Computed values

| crystal | symmetry | system | method | result |
|---|---|---|---|---|
| AlSi2HS | P3m1 | - | rev-vdW-DF2 | lowest zone-center optical phonon frequency (negative if imaginary) 91.23 cm-1 |
| Hf2GeS4Se2 | Cm | -1% uniaxial strain along [010] | B3LYP | computed lowest direct bandgap 1.653 eV |